DFT results

Q: What does RPBE//r2SCAN+rVV10 give for the etch step (*O)SiF3 + HCl(g) → *OH + SiClF3(g) (HCl breaking the last Si-O back bond; once the site has reacted with 2 HF) on a-SiO₂ surface, OH coverage 4.1 nm⁻² (initial Si site coordination: 3 F at 1.56/1.57/1.57 Å + 1 O at 1.60 Å, A_cell = 1.45 nm²) (remark: not checked against measurements; a better way to the gas may need less; one patch of a glass that a learned potential made; one site of one small amorphous model; the surface is metastable, as it has a lower form)?
A: The energy change on desorption of the gaseous product is -0.06 eV.